Simulation summary

crystal & symmetry & case & functional & remark & top zone-centre optical mode [cm⁻¹] \\
\hline
anti-NiAs-type niobium(III) nitride & - & uniaxial strain ε = +1.6% along [0001] & HSE12 & without LO-TO splitting & 692 \\
AlBr2 & C2/m & on the lattice of GaBr2 & HSE06+D3 & without LO-TO splitting & 487 \\
HgBiOSe & C2 & constrained to the HgBiOS lattice & GGA-PBEsol & without LO-TO splitting & 452 \\
GaAlAsBi & P3m1 & - & r²SCAN & without LO-TO splitting & 350 \\
TiMo$_7$ & P4/mmm & - & r²SCAN & without LO-TO splitting & 300 \\
Ba$_4$BiP$_3$O$_{10}$ & P1 & - & GGA-PBEsol & without LO-TO splitting & 876 \\
ZnAg$_3$ & Pm$\bar{3}$m & - & r²SCAN & without LO-TO splitting & 169 \\
Zr3Te2Se & R32 & - & LDA & without LO-TO splitting & 242 \\